{"formula": "tetragonal Ca2MgRh4P3 (calcium magnesium rhodium phosphide)", "sg": "P-4m2", "xc": "r2SCAN meta-GGA", "mean Bader basin volume V_Bader of Ca [Å³]": 12.5, "mean Bader basin volume V_Bader of Mg [Å³]": 5.5, "mean Bader basin volume V_Bader of Rh [Å³]": 19.9, "mean Bader basin volume V_Bader of P [Å³]": 17.9}
{"formula": "Y2Ru3RhSi4", "sg": "P-4m2", "xc": "r2SCAN meta-GGA", "mean Bader basin volume V_Bader of Y [Å³]": 14.7, "mean Bader basin volume V_Bader of Ru [Å³]": 19.6, "mean Bader basin volume V_Bader of Rh [Å³]": 19.6, "mean Bader basin volume V_Bader of Si [Å³]": 14.2}